{"compound": "HfIr2Si2", "space_group": "P4/nmm", "method": "r2SCAN", "unscreened intraband plasma energy [eV]": 4.00, "unscreened plasma energy (minimum over polarisation directions) [eV]": 3.26, "lowest bulk plasmon energy [eV]": 22.34, "solar absorptance of an opaque sample [%]": 48, "visible light transmittance of a 10 nm film [%]": 29, "energy width ΔE of the hyperbolic window [eV]": 0.00}
{"compound": "C14 Al2Hf", "space_group": "P63/mmc, #194", "method": "r2SCAN", "Drude plasma frequency [eV]": 2.14, "RMS Fermi velocity [×10⁵ m/s]": 3.12, "ρ·λ [×10⁻¹⁶ Ω m²]": 40.7, "minimum unscreened plasma frequency [eV]": 2.06, "max. plasma freq. [eV]": 2.29, "resistivity × MFP along the best axis [×10⁻¹⁶ Ω m²]": 40.6}